a-SiO₂ (4.1 OH nm⁻²) bearing O-Ru(cymene)(chd·H)* from O-H* + Ru(cymene)(chd) → O-Ru(cymene)(chd·H)*, reaction Ru(cymene)(chd·H)* + H2 → Ru(chd·H)(H2)* + cymene (with further changes of bonds), 1.45 nm² cell, gas at 10 Pa by transition-state theory on ωB97M-V//r²SCAN+rVV10 (remark: not checked against measurements; a lower path may exist; one patch of a glass that a learned potential made; the precursor's own reaction is doubtful; the saddle covers only part of the step; the slab has a lower form; with estimated vibrations) => Arrhenius Ea of the reaction from the adsorbed state at 250 °C 1.49 eV, base-10 logarithm of the unimolecular rate constant from the adsorbed state in s⁻¹ at 250 °C -2.7, log10 of the reactive sticking coefficient at 250 °C -14.0